First-principles data

| formula | space group | case | functional | result |
|---|---|---|---|---|
| ZrRh3Ge2 | P6_3/mmc, hexagonal | - | vdW-DF3-opt2 | average DOS within approximately ±0.4 eV of the Fermi level 0.372 states/eV per atom |
| HfPtGa6 | R-3m, rhombohedral | neutral Hf interstitial, 32-atom supercell | LDA | average DOS within approximately ±0.4 eV of the Fermi level 0.349 states/eV per atom |
| Sn3SiSe6O2 | C222, orthorhombic | - | SCAN+rVV10 | average DOS within approximately ±0.4 eV of the Fermi level 0.221 states/eV per atom |
| D019 WIr3 | P63/mmc | Pb substituting for W, 1 in 6 | r²SCAN | average DOS within approximately ±0.4 eV of the Fermi level 0.472 states/eV per atom |
| MgScPt | P31m, trigonal | - | HSE | average DOS within approximately ±0.4 eV of the Fermi level 0.562 states/eV per atom |
| Sc5N4 | R-3m, rhombohedral | P substitutional on N (site 1 of 2), doped with 25% phosphorus | HLE17 | average DOS within approximately ±0.4 eV of the Fermi level 0.395 states/eV per atom |
| Nb5V3C3N5 | P3m1 | - | r²SCAN | average DOS within approximately ±0.4 eV of the Fermi level 0.495 states/eV per atom |
| Zr2RhNiCu2In2 | P-4m2, tetragonal | neutral missing Rh atom, 32-atom supercell | HSE | average DOS within approximately ±0.4 eV of the Fermi level 0.421 states/eV per atom |
| Y6GeP2Se3 | P-1 | neutral Se interstitial, 36-atom cell | BEEF-vdW | average DOS within approximately ±0.4 eV of the Fermi level 0.302 states/eV per atom |
| Sc2SbSe | R-3m, rhombohedral | Bi substitutional on Sc, substituted fraction x = 1/14 | LDA | average DOS within approximately ±0.4 eV of the Fermi level 0.514 states/eV per atom |
| Sn3Ge6Si | Cm, monoclinic | Al substitutional on Ge (site 2 of 6), substituted fraction x = 1/18 | HSE | average DOS within approximately ±0.4 eV of the Fermi level 0.140 states/eV per atom |
| D03 Fe3Ga | Fm-3m | Os substituting for Fe (next to 8 Fe), 1 in 24 | GGA-PBEsol | average DOS within approximately ±0.4 eV of the Fermi level 1.046 states/eV per atom; near-EF spin polarization -16.92 %; total spin moment per cell 45.15 μ_B; maximum local spin moment 2.459 μ_B |